Crystal  Space group  Functional  Lowest ω_opt(Γ) (< 0 if imaginary) [1/cm]
Pt2CuAl4  I4/mmm  EAM (force field)  60.15